Simulation summary

Formula & Space group & System & Method & Remark & Formation energy [eV] \\
\hline
Ge3SiC4 & Pm & neutral C-on-Ge antisite (1-fold site), 32-atom cell, from the pure elements & SOGGA & doubtful: it includes the strain energy of another functional's geometry & 1.64 \\